Calculated properties

DFT-PBEsol run on SnTiSr2O6 [I4/m, tetragonal] finished: energy of formation = -2.73 eV per atom
PBE+U run on AuGdAsSb [P4/nmm, tetragonal] finished: largest spin moment on one atom = 6.900 μB
DFT (LDA) run on Ga3AlN4 [Imm2, orthorhombic] finished: calculated band gap = 1.48 eV [experiment: Al0.25Ga0.75N (alloy): optical gap 4.2 eV (film, nanostructure, 10 K, approximate absorption edge, waveguide layer in GaN quantum dot heterostructure, photoluminescence excitation)]
DFT-PBE run on Si4N4SO [Cm, monoclinic] finished: mean electron mass = 0.79 electron masses
PET-OMAD-S (machine-learned potential) run on HfTiSiGe [Pmm2, orthorhombic] finished: lowest optical phonon at the zone centre (negative if imaginary) = -36.12 cm⁻¹
revPBE run on Ru2LaSi2 [I4/mmm, tetragonal] (remark: doubtful: it includes the strain energy of another functional's geometry) finished: energy of formation = -0.84 eV per atom
rev-vdW-DF2 run on BiSb3Se2Te4 [Cm, monoclinic], +2.25% [010] uniaxial strain, lateral dimensions fixed (remark: doubtful: the gap is so narrow that the bands may be crossed or inverted) finished: calculated smallest direct gap = 0.083 eV
DFT-PBEsol run on Zn3Sb2 [Pn-3m, cubic], under 1.5 GPa (remark: doubtful) finished: density of states within about 0.2 eV of the Fermi level = 0.241 states/eV per atom
MACE-MPA-0 (machine-learned potential) run on ZrWTe8 [P422] finished: volume = 30.2 Å³ per atom
MACE-MPA-0 (machine-learned potential) run on LaMg2SbO6 [R-3, rhombohedral] finished: shear modulus (Hill average) = 74.21 GPa, Young's modulus (Hill average) = 187.8 GPa, elastic constant C11 = 251.6 GPa, elastic constant C12 = 97.96 GPa, elastic constant C13 = 70.31 GPa, elastic constant C33 = 225.3 GPa
MACE-MPA-0+D3(BJ) (machine-learned potential) run on ZrHfO4 [P-4m2, tetragonal], under biaxial strain of +1.2% in the (001) plane (remark: without LO-TO splitting) finished: top optical phonon = 627 cm⁻¹
DFT-HSE06 run on cubic TiPbO3 finished: calculated smallest direct gap = 2.797 eV
DFT-PBEsol run on SnSi4C5 [Imm2], -0.5% biaxial strain in the (001) plane finished: volume = 11.2 Å³ per atom
PET-OMat-S (machine-learned potential) run on B2NSb [P3m1, trigonal] finished: volume = 12.0 Å³ per atom
DFT-PBE run on Mn2FeO3 [P2/m], -2.25% biaxial strain in the (001) plane, other dimensions held finished: mean distance to the nearest neighbour = 2.145 Å, shortest distance from Mn to its first shell of neighbours = 2.120 Å, longest distance from Mn to its first shell of neighbours = 2.178 Å
DFT-PBEsol run on WSSe, sheet, +3% uniaxial strain in its plane, at right angles to a shortest lattice vector, other dimensions held (remark: without LO-TO splitting) finished: top optical phonon = 404 cm⁻¹